Computed values

ordered Mg1.5Cd0.5Hf2Co3 (Pm)
functional: PET-OMat-S (machine-learned potential)
shear modulus (Hill average): 41.01 GPa
Young's modulus (Hill average): 109.3 GPa
Poisson's ratio (Hill average): 0.333
longitudinal speed of sound in a polycrystal: 4.248 km/s
transverse speed of sound in a polycrystal: 2.126 km/s
elastic Debye temperature: 279.6 K